{"compound": "elementary step SiBr₄* + * → SiBr₃* + Br* on Mo₃Si(110) with Si termination", "method": "r²SCAN+rVV10//rev-vdW-DF2", "remark": "not checked against measurements", "ΔrE for separately adsorbed species [eV]": -1.47}
{"compound": "charge-compensated wurtzite AlN with 2.08% of the cation sites and 2.08% of the N sites vacant", "system": "stress-free, Al47N47 cell", "method": "r²SCAN+rVV10", "remark": "the same calculation in HSE06 missed its lab check", "calculated energy band gap (counting any defect levels) [eV]": 1.5}
{"compound": "substitutional Cl at the O site in a-InGaZnO with In:Ga:Zn = 2:1:2", "system": "at an O site originally bonded to Zn at 2.03 Å, Zn at 2.08 Å, In at 2.11 Å, In at 2.25 Å", "method": "HISS", "remark": "a learned potential made the glass; not checked against measurements; one site in one model; includes a lasting rearrangement of the glass", "reaction energy for filling the oxygen vacancy with ½Cl₂ (charge state 0 → +1, Fermi level at the CBM, negative if favorable) [eV]": -2.91, "reaction energy for filling the oxygen vacancy with ½Cl₂ (charge state +2 → +1, Fermi level at the CBM, negative if favorable) [eV]": -2.54}
{"compound": "In-Ga-Zn oxide (amorphous, 1:3:2 metal atomic ratio)", "system": "Ga atom (with a share of the trapped electrons; neighbours O at 1.86, 1.87 and 1.89 Å; nearest metal Ga at 2.40 Å; 2.95 Å from the defect) at interstitial H (charge -1; as a hydroxyl; nearest metals Zn at 2.6 Å, In at 2.6 Å, In at 2.7 Å, Ga at 3.0 Å and Ga at 3.1 Å)", "method": "r²SCAN", "remark": "such values missed their lab check; a learned potential made the glass; metals trap two of the electrons, and in HSE06 such forms are almost never as stable as charge +1", "⁷¹Ga C_Q [MHz]": -16.5, "quadrupolar asymmetry parameter ηQ": 0.61}
{"compound": "Si dangling bond back-bonded to three Si atoms near the Si₂N₂O/Si(001) interface", "system": "1.0 Å into the Si from interface 2, total charge 0, reaction: Si• + H2 → Si-H + H", "method": "LC-ωPBE", "remark": "one path at one site in one model; the released atom ends up bonded, not free; an end point may not be fully relaxed; the same calculation in HSE06 missed its lab check", "energy of the reaction-path starting point relative to the neutral dangling bond and H₂ at infinite separation [eV]": 0.62, "energy of the transition state with respect to the neutral dangling bond plus free H₂ [eV]": 1.44, "ΔE of reaction, isolated reactants to isolated products [eV]": 1.09}
{"compound": "wurtzite CoO(0001) with 5.7 bridging OH per nm² (a model of cobalt's native oxide) versus amorphous SiO2 with 4.1 OH per nm²", "system": "initial uptake of MoCl5 after the inhibitor acetic acid (100 Pa; a full layer wherever it stays), precursor at 10 Pa", "method": "transition-state theory on HSE06-D3(BJ)//r²SCAN+rVV10 (no better than guessing on published processes)", "remark": "r2SCAN+rVV10 missed its lab check on sticking probabilities; first steps on ideal surfaces, not a film's selectivity; one patch of a glass that a learned potential made; the limits are for a further step that takes 1 s or no time; the slab has a lower form; this approach missed its lab check on selectivity; uptake on oxidised Co is rough", "lower limit of log10 of the uptake rate on oxidised Co over that on SiO₂ at 250 °C": -5.7, "upper estimate of the log10 relative uptake rate, surface-oxidized Co versus SiO₂, at 250 °C": 9.3}
{"compound": "bare Cu(111) slab", "system": "reaction HfCp(NMe2)3 → C11H22HfN3* + H* (by C-H scission; HfCp(NMe2)3 = (cyclopentadienyl)tris(dimethylamido)hafnium) at a full inhibitor layer of pyrrole (bound by pyrrole → C4H4N* + ½ H2; 4.0 per nm²), less one molecule per cell,, 1.48 nm² cell", "method": "optB88-vdW//r²SCAN+rVV10", "remark": "not checked against measurements", "transition-state energy relative to the separated reactants [eV]": -0.60, "activation energy Ea referenced to the adsorbed state [eV]": 0.70, "inhibitor-induced shift in transition-state energy (inhibited minus uninhibited surface, each at its best site) [eV]": -0.07}
{"compound": "F at the Rh/TaN coincidence phase boundary, (111) plane of Rh against the N-terminated (0001) plane of WC-type TaN", "system": "one solute atom per 1.00 nm², matched at 16:13 surface cells, rotated by 13.9°, TaN strained by 1.5% and 1.5%", "method": "GGA-PBEsol", "remark": "the same calculation in r2SCAN missed its lab check; an idealized interface, with no sites tried inside the TaN; the fracture surfaces are metastable", "Rice-Wang ΔW_sep per solute, solute retained on the cleaved TaN surface (< 0 embrittling) [eV]": -4.97}